DFT results

1. H interstitial in amorphous Sn-Zn-O (Sn:Zn = 1:1), sample size 18 (sites that can act as electron traps), Fermi level at EC: HSE (remark: a learned potential made the glass; not checked against measurements) fraction of sites with thermodynamically stable charge state +1 100 %
2. interstitial H in amorphous Sn-Zn oxide (Sn:Zn = 2:1), 9 sampled sites that can trap electrons, Fermi level at the conduction band minimum: HSE06 (relaxed in HSE06) (remark: a learned potential made the glass; not checked against measurements) fraction of sites with thermodynamically stable charge state +1 100 %
3. an O vacancy holding one H in amorphous SnO2, 12 sampled sites that can trap electrons, Fermi level at the conduction band minimum: HSE06 (relaxed in HSE06) (remark: a learned potential made the glass; not checked against measurements) fraction of sites with thermodynamically stable charge state +1 100 %
4. H interstitial in amorphous In-Ti-O (In:Ti = 5:1), sample size 17 (sites that can act as electron traps), Fermi level at EC: HSE06 (relaxed in HSE06) (remark: a learned potential made the glass; not checked against measurements; single trapped electrons weren't searched, and may be lower in hybrids) fraction of sites with thermodynamically stable charge state +1 100 %